Compound	Space group	System	Functional	Result
ScNiRu₂B	P4/mmm, No. 123	99Ru Mössbauer spectrum	DFT-r2SCAN	δ(Ru) relative to metallic Ru -0.22 mm/s; Ru quadrupole interaction eQV_zz 0.78 mm/s; electric field gradient Vzz at Ru 10.1 ×10²¹ V/m²; EFG asymmetry (Ru) 0.94
Co₁₀AlB₃	Fm3̄m, No. 225	-	DFT-r2SCAN	mean Bader atomic volume of cobalt 11.1 Å³; mean Bader atomic volume of aluminum 5.7 Å³; mean Bader atomic volume of boron 7.4 Å³
Y₃Cu₄Si₄	Immm, No. 71	-	DFT-r2SCAN	mean Bader atomic volume of yttrium 15.2 Å³; mean Bader atomic volume of copper 16.2 Å³; mean Bader atomic volume of silicon 19.8 Å³
PbS2	I4/mcm	-	DFT-r2SCAN	electric field gradient Vzz at Pb 2.61 ×10²¹ V/m²; EFG asymmetry (Pb) 0.00; electric field gradient Vzz at S 23.2 ×10²¹ V/m²; EFG asymmetry (S) 0.02; abs(CQ) for S 39.0 MHz; highest nuclear quadrupole resonance frequency of sulfur 19.5 MHz
Ta₇Cu₁₀Ga₃₄	Cmmm, No. 65	-	DFT-r2SCAN	density of states at the Fermi energy including spin-orbit interaction 0.23 per eV per atom
Na₃PuO₄	Cmmm, No. 65	-	DFT-r2SCAN	density of states effective mass for electrons 12 m₀; NC (300 K) 1e+21 cm^-3; energy difference from the first conduction band to the next with the same spin 0.12 eV; mh 8.9 m₀; density-of-states mass md* for holes 16 m₀; effective valence band density of states (300 K) 1.7e+21 cm^-3
Zr₆NiS₂	P6̄2m, No. 189	-	DFT-r2SCAN	interband ε2 at 0.5 eV 64; interband ε2 at 0.75 eV 46; interband ε2 at 1 eV 42; interband ε2 at 1.25 eV 40; interband ε2 at 1.5 eV 35; interband ε2 at 2 eV 25
Sc₅TiZn₆	Cmmm, No. 65	-	DFT-r2SCAN	bulk resistivity times mean free path along the axis where the product is largest 20.2 ×10⁻¹⁶ Ω m²
SrGa₂(P₂O₇)₂	P1̄, No. 2	-	r2SCAN shifted to the HSE06 gap	lowest photon energy with direct absorption coefficient α_dir ≥ 1 μm⁻¹ 7.47 eV; calculated E_onset − Eg 0.75 eV; lowest photon energy with direct absorption coefficient α_dir ≥ 10 μm⁻¹ 8.31 eV; direct optical absorption coefficient α at λ = 589 nm 0.00 per μm; maximum theoretical PV efficiency for a 0.5-micrometer-thick absorber (direct absorption only) 0.0 %
C5H10Cl2CuN4	P-1	-	r2SCAN+rVV10	effective mass of holes at 8° to the bc-plane normal 22 m₀; effective hole mass 9° away from the [011] direction 33 m₀
Fe₈Ge₂B₃	Pmmn, No. 59	-	DFT-r2SCAN	formation energy -0.15 eV atom⁻¹
Ba₂In₂O₅	P4/mmm, No. 123	-	DFT-r2SCAN	distance to the convex hull 44 meV atom⁻¹; atomisation energy per atom 4.84 eV atom⁻¹; D_calc 6.55 g/cm3
C2H4N2O2	P21/c	-	r2SCAN+rVV10	density of states effective mass for electrons 2.6 m₀; NC (300 K) 1e+20 cm^-3; energy separation to the next conduction band 0.06 eV; mh 4.2 m₀; density-of-states mass md* for holes 7.7 m₀; effective valence band density of states (300 K) 5.3e+20 cm^-3
Sr₃In₂O₅F₂	I4/mmm, No. 139	-	DFT-r2SCAN	electric field gradient Vzz at In 11.0 ×10²¹ V/m²; EFG asymmetry (In) 0.00; abs(CQ) for In 204 MHz; highest nuclear quadrupole resonance frequency of indium 34.1 MHz; electric field gradient Vzz at F 0.70 ×10²¹ V/m²; EFG asymmetry (F) 0.00
Sr₄CoRe₂O₁₂	R3̄m, No. 166	-	r2SCAN+U	electron effective mass m* 2.40 m₀
RuPd₂Pt₂	R3̄m, No. 166	-	DFT-r2SCAN	interband ε2 at 3 eV 13; interband ε2 at 5 eV 5.0
ScCo₂ZnGe₂	P3̄m1, No. 164	-	DFT-r2SCAN	electron occupation of the 3d subshell per scandium atom 1.9; scandium 3d band centre (filled states only, Fermi level at zero) -2.26 eV; electron occupation of the 3d subshell per cobalt atom 8.1; cobalt 3d band centre (filled states only, Fermi level at zero) -1.90 eV; electron occupation of the 3d subshell per zinc atom 9.9; zinc 3d band centre (filled states only, Fermi level at zero) -7.81 eV
Ca2NF	R-3m	-	DFT-r2SCAN	band gap pressure coefficient 56.9 meV/GPa; calculated band-gap deformation potential dE_g/d ln V -4.18 eV; calculated volume deformation potential of the minimum direct band gap -4.18 eV; K 73.4 GPa
Ti₂VAl	Cmcm, No. 63	-	DFT-r2SCAN	N(EF) 0.56 per eV per atom
TaF₅	P2₁/c, No. 14	-	r2SCAN+rVV10	electric field gradient Vzz at Ta 57.4 ×10²¹ V/m²; EFG asymmetry (Ta) 0.01; abs(CQ) for Ta 4400 MHz; highest nuclear quadrupole resonance frequency of tantalum 943 MHz
SrLaAl	Cmcm, No. 63	-	DFT-r2SCAN	elastic constant C44 12.3 GPa; elastic constant C55 24.1 GPa; elastic constant C66 17.2 GPa
CaP3	C2/m	-	r2SCAN shifted to the HSE06 gap	refractive index extrapolated to infinite wavelength 3.25; high-frequency dielectric constant 10.6; index of refraction n for 589 nm light 3.72; double refraction at long wavelengths 0.306; double refraction for 589 nm light 0.182; lowest photon energy with direct absorption coefficient α_dir ≥ 1 μm⁻¹ 0.96 eV
Sc₆Sn₂CO	Fm3̄m, No. 225	-	DFT-r2SCAN	volume per atom 17.9 A^3/atom
Sr₃Pd₄Al₂	C2/m, No. 12	-	DFT-r2SCAN	modulus of elasticity in shear 24.0 GPa; Young's modulus 63.6 GPa; Poisson coefficient 0.32; D_calc 5.82 g/cm3; K 58.9 GPa; universal anisotropy index A^U 0.29